DFT results

Calculations on TlBa3IrO6 (space group R-3c) with r²SCAN yield an electron effective mass of 0.87 m0.